Computed values

When the reaction N-H* + MoO2Cl2 → N-MoO2Cl* + HCl at a full inhibitor layer of pinacolborane (bound by HBpin + H* → BC6H12O2* + H2; 1.7 per nm²), less one molecule per cell, on a-Si₃N₄ with 4.3 NH₂/nm² and 4.3 NH/nm² (A = 1.16 nm² per cell) is calculated with r2SCAN+rVV10 (remark: one patch of a glass that a learned potential made; the slab has a lower form), the partial charge of the reacting N atom at the transition state from Bader analysis is -1.66 e, the partial charge of the reacting H atom at the transition state from Bader analysis is 0.41 e, the partial charge of the reacting Mo atom at the transition state from Bader analysis is 2.49 e and the partial charge of the reacting Cl atom at the transition state from Bader analysis is -0.53 e. When the etch reaction 1/2 In2O3(s) + 3 Hhfac(g) → In(hfac)3(g) + 1.5 H2O(g) of bulk In2O3 in Ia-3 is calculated with r2SCAN+rVV10, the overall reaction energy per atom removed is -0.24 eV. When CH₃CH₂CH₂ on Al-terminated γ-TiAl(110) is calculated with optB88-vdW//rev-vdW-DF2 (remark: the same calculation in rev-vdW-DF2 missed its lab check), the energy of formation from CH₄(g) and H₂(g) is 1.75 eV. When an O atom (bonded to 3 In and 1 Zn; 2.54 Å from the defect) at an O vacancy holding two H (charge +2; as one H on metal and a hydroxyl; the missing O was bonded to 2 In, 1 Ga and 1 Zn; nearest metals Ga at 2.0 Å, In at 2.2 Å, Zn at 2.5 Å, In at 2.5 Å and Zn at 3.2 Å) in InGaZnO₄ (amorphous) is calculated with r2SCAN meta-GGA (remark: not checked against measurements; a learned potential made the glass; without the cell's charged background, about 0.2 eV higher per unit of positive charge; with the core hole its sign may differ), the initial-state contribution to the O 1s binding energy shift from the average over O atoms in the defect-free film is 0.39 eV and the initial-state O 1s core-level binding energy shift relative to the same atom in the defect-free structure is 0.28 eV. When the reaction MoCl5* + Al* → MoCl4* + AlCl* on Mo(321) is calculated with r2SCAN+rVV10//rev-vdW-DF2 (remark: this method puts whole depositions too far uphill), the reaction energy E_rxn, non-interacting separate adsorbates is -0.77 eV. We ran binary-encounter-Bethe (BEB) theory on Hartree-Fock orbitals with an ωB97M-V threshold on gaseous B(vinyl) (name: vinylboron) (remark: not checked against measurements) and found that its electron-impact TICS at 70 eV is 7.00 Å², its electron-impact TICS at 100 eV is 6.67 Å², its electron-impact TICS at 200 eV is 5.14 Å², its electron-impact TICS at 500 eV is 2.95 Å² and its electron-impact TICS at 1000 eV is 1.78 Å². When the reaction O-H* + AlMe2(OiPr) → O-AlMe2* + iPrOH (AlMe2(OiPr) = isopropoxodimethylaluminium) at a full inhibitor layer of acetic acid (bound by AcOH + OH* → C2H3O2* + H2O; 5.4 per nm²) on amorphous Al2O3 with 7.2 OH per nm² (1.11 nm² cell, gas at 10 Pa) is calculated with transition-state theory on r2SCAN+rVV10 (remark: not checked against measurements; one patch of a glass that a learned potential made; the reference layer relaxed to a lower form; the slab has a lower form; with estimated vibrations), the log10 of the site-normalised net rate (s⁻¹) at 150 °C, parallel reactions not considered is -15.6, the log10 of the site-normalised net rate (s⁻¹) at 250 °C, parallel reactions not considered is -13.7 and the log10 of the site-normalised net rate (s⁻¹) at 350 °C, parallel reactions not considered is -12.4. When the reaction Co(EtCp)2* → Co(EtCp)* + (EtCp)* on Al/Co-terminated CoAl(110) is calculated with harmonic transition-state theory on RPBE//rev-vdW-DF2 (remark: DFT didn't follow the whole path), the log10 k_b (s⁻¹ per site, unit coverages) at 300 °C is -7.4 and the log10 of the reactive sticking coefficient at 300 °C is -16.4. When the impurity-diffusion jump of one manganese atom into a neighboring tantalum vacancy in Ta in Im-3m (d = 2.86 Å, Δ(x, y, z) = (0.5, 0.5, 0.5) in fractional coordinates) is calculated with PBEsol + a wind-force scattering model (remark: the same calculation in r2SCAN missed its lab check; its sign is often wrong in transition metals), the wind effective valence times resistivity, K, with the current parallel to the atomic jump (negative sign for a wind force along the electron flow) is 59 μΩ·cm. We ran rev-vdW-DF2 on r2SCAN+rVV10 geometries on one Li atom adsorbed on 4% biaxially tensile-strained free-standing pristine monolayer 1H-MoS₂ (remark: not checked against measurements; assumes that the spin changes freely) and found that its energy barrier for passing through the monolayer from the landing site is 3.64 eV. We ran DFT (PBEsol) on CuInP₂S₆-structured CuInP₂S₆ in the monolayer limit (biaxial strain: +2%, relaxed, initial structure: polar, dipole: up) (remark: the same calculation in r2SCAN+rVV10 missed its lab check) and found that its height of the mobile cation above the layer's middle is 1.360 Å. We ran a mean-field microkinetic model on r2SCAN+rVV10//rev-vdW-DF2 (worse than guessing on published processes) on thermal atomic layer deposition of TaSi₂ from TaBr₅ followed by SiH₃Cl on the Si-terminated TaSi₂(10-12) surface (doses: 10 Pa for 2 s then 100 Pa for 10 s, with 5 s purges) (remark: this model missed its lab check; some by-products' volatility is assumed; saturation is unsure, as dense layers rebuild the surface; the window has gaps; a dose's limit may be the assumed depth at some temperatures) and found that its top of the ALD temperature window over a 50 to 400 °C sweep is 400 °C. When an O atom (bonded to 1 In and 2 Ga at 1.82 to 2.28 Å) in amorphous In-Ga oxide (In:Ga = 1:1) (defect-free, quenched sample 4) is calculated with HSE06 on r2SCAN geometries (remark: such values missed their lab check; a learned potential made the glass), the ¹⁷O QCC (C_Q) is 6.09 MHz. We ran ωB97M-V//ωB97X-D3(BJ) on the gas-phase dissociation Ru(NH2)2⁻ → Ru(NH2) + NH2⁻ (remark: not checked against measurements; a structure keeps a stray imaginary mode) and found that its ΔE of dissociation at 0 K is 3.60 eV. When Ti at the coincidence interface of Cu(111) with bcc Ta(110) (one solute atom per 0.78 nm², matched at 14:10 surface cells, rotated by 10.2°, Ta strained by 3.1% and -2.7%) is calculated with r2SCAN meta-GGA (remark: not checked against measurements; an idealized interface, with no sites tried inside the Ta; the conductor would break within itself first), the surface segregation energy, substitutional solute in bulk Cu to the Cu fracture surface, negative if bound is -0.11 eV. We ran RPBE on rescaled rev-vdW-DF2 geometries on O in place of one Ru atom in the top plane of the stepped Ru(10-15) surface (O relaxes off the site) (remark: the same calculation in rev-vdW-DF2 missed its lab check on pure metals) and found that its substitution energy of O for Ru (O referenced to gas-phase H₂O minus H₂, Ru to solid Ru) is 0.41 eV and its segregation energy E_seg with respect to the same type of site at a depth of 3.9 Å (negative if this site is favoured) is -3.52 eV. We ran HSE06 ΔSCF on r2SCAN+rVV10 geometries on a surface N atom (bonded to 3 Ga; level with the surface's top heavy atom; one of 6 alike) of bare, unpassivated (10-10) GaN (remark: its lab check passed, but had no case like this) and found that its N 1s ionization potential (IP, relative to vacuum, aligned to one experimental line) is 400.96 eV and its nitrogen 1s core-electron binding energy shift (ΔCEBE) from the same level in the substrate is -0.83 eV. When H2O2 adsorbed on bare TiN(100) (coverage 0.86 per nm², intact) is calculated with r2SCAN+rVV10 (remark: at best metastable, as a reacted form is lower in r2SCAN+rVV10), the net Bader charge of the adsorbate is -0.08 e and the Δφ upon adsorption is 0.30 eV. When the reaction Al(hfac)* → Al* + hfac* on Rh(111) (hfac: hexafluoroacetylacetonate) is calculated with r2SCAN+rVV10//rev-vdW-DF2 (remark: this method puts whole depositions too far uphill; the slab's lower magnetic state isn't used), the reaction energy E_rxn, non-interacting separate adsorbates is 1.25 eV. When monoclinic ZrO₂, space group P21/c, with Si substituted on 6.25% of the cation sublattice (Zr₃₀Si₂O₆₄ SQS supercell, one configuration, matched to the polar phase's (111) plane at 0% biaxial strain, own lowest-energy orientation) is calculated with r2SCAN+rVV10 (remark: the monoclinic phase is strongly distorted), the volume per cation is 35.58 Å³ and the half the trace of the in-plane stress tensor (tensile positive) is 3.6 GPa. We ran ωB97X-D3(BJ) on gaseous SiF3Br⁺ (doublet, cation of: bromotrifluorosilane) and found that its zero-point energy is 0.285 eV, its minimum harmonic frequency ω_min is 102 1/cm and its harmonic wavenumber of the highest-frequency mode is 1116 1/cm. When a Zn atom (bonded to 4 O at 1.94 to 1.99 Å) in a-InGaZnO (In:Ga:Zn = 5:1:6) (quenched structure 2, no defects) is calculated with r2SCAN meta-GGA (remark: such values missed their lab check; a learned potential made the glass), the ⁶⁷Zn quadrupolar coupling constant C_Q is 17.2 MHz and the asymmetry parameter of the nuclear quadrupole interaction is 0.49. We ran ωB97M-V//ωB97X-D3(BJ) on the gas-phase dissociative ionization e⁻ + Ge(allyl)2 → Ge(allyl)⁺ + allyl + 2 e⁻ (remark: not checked against measurements) and found that its thermochemical reaction threshold ΔE(0 K) is 8.57 eV. When the reaction Hf(NMe2)4 → Hf(NMe2)3* + NMe2* (dissociative adsorption) on bare GaAs film surface, (110) orientation (A = 1.35 nm² per surface cell) is calculated with r2SCAN+rVV10 (remark: the saddle may be that of another motion), the QTAIM (Bader) charge of the reacting Ga atom at the transition state is 1.03 e, the QTAIM (Bader) charge of the reacting As atom at the transition state is -1.00 e, the QTAIM (Bader) charge of the reacting Hf atom at the transition state is 2.29 e and the QTAIM (Bader) charge of the reacting N atom at the transition state is -1.23 e. When an O atom (of a hydroxyl; neighbours Zn at 2.00 Å (which has 4 O), In at 2.10 Å (5 O), Zn at 2.47 Å (4 O); H at 0.978 Å; 0.98 Å from the defect) at interstitial H (charge -1; as a hydroxyl; nearest metals In at 2.4 Å, In at 2.5 Å, Ga at 2.6 Å, Zn at 2.7 Å and Zn at 2.8 Å) in a-InGaZnO (In:Ga:Zn = 3:1:2) is calculated with HSE06 on r2SCAN geometries (remark: such values missed their lab check; a learned potential made the glass; metals trap two of the electrons, and in HSE06 such forms are almost never as stable as charge +1), the ¹⁷O QCC (C_Q) is -5.28 MHz and the asymmetry parameter of the nuclear quadrupole interaction is 0.89. We ran r2SCAN+rVV10 on MoOCl₄ adsorbate on non-crystalline SiO₂ with an areal density of 4.1 Si-CH₃ groups per nm² (molecular adsorption, coverage 0.69 nm⁻²) (remark: one small patch, and a learned potential made the glass) and found that its net Bader charge of the adsorbate is -0.01 e and its VL shift upon adsorption is 0.17 eV. We ran DFT (PBEsol) on diffusion of the interstitial H along the Σ5 (001) twist grain boundary in diamond-cubic Si (Q = 0) (remark: not checked against measurements; a lower path may exist) and found that its ΔE_m ([310]) is 0.49 eV, its excess migration barrier over bulk for the easiest direction is 0.26 eV and its migration barrier in the easiest direction minus the bulk's, plus the segregation energy is -0.28 eV. We ran DFT (PBEsol) on polar orthorhombic (Pca21) HfO2 with Sc on 6.25% of the cation sites and compensating vacancies on 1.56% of the O sites ((111) film at +2% biaxial strain, one quasi-random Hf30Sc2O63 cell, single domain, axis 1 the long one and 3 along the polarization as counted from fluorite) (remark: not checked against measurements) and found that its stiffness tensor element c44 is 77 GPa, its stiffness tensor element c55 is 63 GPa and its stiffness tensor element c66 is 103 GPa. We ran ωB97X-D3(BJ) on the gas-phase ligand exchange TaBr5 + BH3 → TaHBr4 + BH2Br and found that its Ta–Br interatomic distance for the bond that reacts in the first reactant is 2.46 Å, its Mayer bond index for the Ta-Br bond that reacts in the first reactant is 1.15, its Ta Hirshfeld charge (first reactant) is 0.48 e, its r(B-H) for the reacting bond of reactant 2 is 1.20 Å, its Mayer bond order of the second reactant's reacting boron–hydrogen bond is 0.98 and its boron partial charge in reactant 2 (Hirshfeld scheme) is 0.18 e. When the reaction Si-N + H2O → Si-OH + H-N of one molecule with one Si-N bond in a-SiCN:H with 21 at.% H (modeled as Si₄₆N₃₂C₂₆H₂₈) (one 1.84 Å bond picked for low TS energy and forming Si–N–Si angles of 84° and 132°, with 1 N and 3 C on the attacked Si and 3 Si on the leaving N) is calculated with r2SCAN on r2SCAN+rVV10 geometries (remark: not checked against measurements; the glass is a bond-switching model; this glass's gap and easiest reactions may be those of defects), the relative energy ΔE of the reactant complex (free gas + empty glass = 0) is -0.24 eV. We ran LC-ωPBE + transition-state theory with a kT/h prefactor on a near-interface Ga dangling bond backed by three N, SiO₂ on the polar faces of GaN (0.7 Å into the GaN from interface 1, the Ga face, (0001), of GaN against SiO2, total charge 0, reaction: Ga• + NH3 → Ga-NH2 + H) (remark: one path at one site in one model; the dangling bond's spin starts on another atom; the released atom ends up bonded, not free; not checked against measurements) and found that its log₁₀ of the forward reaction rate (s⁻¹) including zero-point energy at 125 °C is -2.5 and its log₁₀ of the forward reaction rate (s⁻¹) including zero-point energy at 400 °C is 4.1. When the etch step (*Si)2GeF2 + HF(g) + H2O(g) → (*Si)GeF3 + *SiH + H2O(g) (HF breaking the Ge-Si back bond, with H2O as the proton's relay; once the site has reacted with 1 HF) on Si₀.₅Ge₀.₅(100)-(2×1) surface, each dimer atom capped by one H (one Ge at the site coordinated before the step to F at 1.74 and 1.76 Å and Si at 2.39 and 2.39 Å, 1.22 nm² simulation cell) is calculated with HSE06-D3(BJ)//r2SCAN+rVV10 (remark: not checked against measurements; one random arrangement of the alloy), the joint adsorption energy of both molecules prior to reaction, with negative values for bound states is -0.88 eV, the ΔE (separated reactants → separated products) is 0.18 eV, the overall reaction energy at the most favorable site found, separated reactants to separated products is -0.13 eV and the reaction energy with products still adsorbed, relative to the separated reactants is -0.18 eV.